LiZnP (space group F-43m) / the relaxation of a second structure type (r2SCAN) / DFT bandgap change ΔEg on going to the ZrBeSi-type phase: 0.25 eV / relative volume change on going to the ZrBeSi-type phase: 7.1 %
NbCoSn (space group F-43m) / the relaxation of a second structure type (r2SCAN) / DFT bandgap change ΔEg on going to the ZrBeSi-type phase: -1.17 eV / relative volume change on going to the ZrBeSi-type phase: -5.8 %
CuCdP (space group F-43m) / the relaxation of a second structure type (r2SCAN) / DFT bandgap change ΔEg on going to the ZrBeSi-type phase: 0.00 eV / relative volume change on going to the ZrBeSi-type phase: -0.9 %